Computed values

Q: What does r²SCAN+D3(BJ) give for VZrS3Se [Cm]?
A: The mean atomic volume is 21 Å³/atom.

Task: estimate the HSE06 result for Ti2SiC [P63/mmc].
Answer: calculated band gap 0.0 eV